gray antimony (Sb), -2.25% axial strain in the [1-100] direction
functional: PBE
lowest Γ-point phonon frequency excluding acoustic modes (imaginary reported as negative): 98.65 cm⁻¹

MgHg3S2Te2 (P3m1, #156)
functional: PET-OMAD-S (machine-learned potential)
lowest Γ-point phonon frequency excluding acoustic modes (imaginary reported as negative): 15.95 cm⁻¹

Ge2SnN4 (Pm)
functional: PET-OMat-S (machine-learned potential)
lowest Γ-point phonon frequency excluding acoustic modes (imaginary reported as negative): -60.18 cm⁻¹

W2SeTe3 (P3m1, #156), +1.2% (0001) biaxial strain
functional: rVV10
lowest Γ-point phonon frequency excluding acoustic modes (imaginary reported as negative): 20.64 cm⁻¹